Computed values

When TiMnRhGe [F-43m] is calculated with MS2, the atomic volume is 13.1 Å³ per atom.
When TiRuPt2Si5 [P3m1] is calculated with r²SCAN, the E_form is -0.56 eV/atom.
We ran PBEsol on tetragonal Co1 Pt1 Y2 [P4/mmm, No. 123] (cell parameters taken from Y2CoNi) and found that its C12 is 88.92 GPa, its C13 is 106.4 GPa, its C33 is 192.4 GPa, its C44 is 46.90 GPa, its maximum spin magnetic moment on a single atom is 0.555 μ_B and its Voigt-Reuss-Hill Poisson ratio ν_VRH is 0.340.
When SrPbO2 [P-3m1] (on the lattice of BaSrO2) is calculated with LDA, the calculated smallest direct gap is 1.116 eV.
When orthorhombic Hf1 N1 Ta2 [Cmc2_1, No. 36] is calculated with MACE-MPA-0 (machine-learned potential) (remark: doubtful: it relaxed to a cell whose proportions differ from the given one's by over 8%), the atomic volume is 15.6 Å³ per atom.
We ran r²SCAN on tetragonal Ir8 Ru1 [I4/mmm, No. 139] ([100] axis strained uniaxially by -1.5%) and found that its density of states within about 0.2 eV of the Fermi energy is 0.799 states/eV per atom, its elastic strain energy is 6.470 meV atom⁻¹ and its stress along the uniaxial loading direction (positive for tension) is -9.907 GPa.
We ran PBEsol on orthorhombic Hg5 Se4 Sn1 Te2 [Pmm2, No. 25] and found that its density of states within about 0.4 eV of the Fermi energy is 0.476 states/eV per atom.
When hexagonal Ir1 P1 Y1 [P-6m2, No. 187] is calculated with HSE06, the atomic volume is 18.7 Å³ per atom.
When Ba2SrInO [P4/mmm] is calculated with r²SCAN, the C33 is 62.90 GPa, the C44 is 26.44 GPa, the Voigt-Reuss-Hill Poisson ratio ν_VRH is 0.256, the polycrystalline longitudinal sound velocity is 3.533 km/s, the transverse elastic wave velocity in the polycrystal is 2.024 km/s and the Debye characteristic temperature from elastic data is 211.5 K.
We ran SevenNet-0 (machine-learned potential) on tetragonal Al1 Pd1 Pt2 [P4/mmm, No. 123] and found that its E_form is -0.70 eV/atom.
We ran SevenNet-l3i5 (machine-learned potential) on orthorhombic Al1 In3 N5 Y1 [Imm2, No. 44] and found that its bulk modulus K is 131 GPa.
We ran DD-r²SCANH+SOC on monoclinic C4H4I2ZnN2 [C2/c, No. 15] (cell parameters taken from C4H4I2HgN2) and found that its calculated band gap is 3.72 eV.